Crystal  Symmetry  System  Method  Remark  Net magnetic moment [μB per atom]  experiment
Co3Pt3Ni2  Immm  (100) slab, film thickness 5.4 Å  r²SCAN  -  1.12  -
quadruple perovskite YMn3Al4O12  -  -  HSE06  not the ground state  0.60  -
IrPt4Ni5  P4/mmm  (101) surface, 10.6 Å film  GGA-PBEsol  -  0.33  -
Na2AuCoO4  Amm2  (010) slab, film thickness 5.4 Å  PBEsol+U  not the ground state  0.25  -
PdNi5  P-62m  (10-10) slab, film thickness 7.5 Å  HSE06  -  0.73  -
MnFeCo4Ni4  Pmm2  -  HISS  doubtful: the cell isn't fully relaxed  1.93  -
Fe9AlGa2  P-3m1  -  WC  -  1.72  -
Cs2K2OsO4  C2/m  (010) slab, film thickness 9.6 Å  HISS  -  0.22  -
ErSF  P4/nmm  -  GGA-PBEsol  not the ground state  0.98  -
Fe3Pt4Ni2  C2/m  (100) surface, 7.8 Å film  HSE06  -  1.52  -
NbVMn2  P4/mmm  (110) slab, film thickness 4.1 Å  GGA-PBEsol  doubtful  0.35  -
cubic SrRuO3  -  -  GGA-PBEsol  -  0.28  SrRuO3 (GdFeO3-type orthorhombic perovskite, Pnma): saturation moment per atom 0.32 μB (approximate)
Ba2CoN2  -  (001)-oriented film, ~13 Å thick, indexed on the ordered crystal's axes, outermost N replaced by P  GGA-PBEsol  -  0.36  -
Fe4CoSi  -  (101)-oriented film, ~11 Å thick, indexed on the ordered crystal's axes, outermost Fe replaced by Mn  HSE06  -  2.31  -
KSmPdO3  C2/m  (100) slab, film thickness 6.3 Å  PBEsol+SOC  -  0.83  -
Pd5Ni  P4/mmm  (110) surface, 3.8 Å film  HISS  -  0.51  -